Computed values

r2SCAN on r2SCAN+rVV10 geometries gives a surface Al atom (bonded to 6 O; 0.7 Å below the adsorbate-free surface's top heavy atom) beside the adsorbed product of the step SiMe3(NMe2) → SiMe3* + NMe2* on bare (0001) surface of α-Al2O3 (adsorbed at a surface density of 0.73 × 10¹⁴ per cm²) (remark: the product may have lower forms) a Bader charge of Al (ground state) of 2.49 e and a Bader charge of Al (with the core hole, counting its charge) of 2.92 e.